Computed values

Sc_Hf near the a-HfO₂/a-InGaZn₄O₇ interface, 0.7 Å into the amorphous HfO2 from interface 1, at a site bonded to 5 O
functional: TASK
remark: one site in one model; a metastable level in HSE06; the same calculation in HSE06 missed its lab check
defect level (0/-1) above EV of a-InGaZn₄O₇: 0.51 eV

O_i near the a-Al₂O₃/a-InGaZn₄O₇ interface, 0.1 Å into the amorphous Al2O3 from interface 1, bonded to 2 O at charge +2, bonded to 2 Al + 3 Zn at charge -2
functional: r²SCAN
remark: one site in one model; one charge is only metastable; the glass itself may hold the carrier; the defect moves or rebonds away from this site; not converged with the cell's size; the same calculation in HSE06 missed its lab check
defect level (0/-1) above EV of a-InGaZn₄O₇: 0.03 eV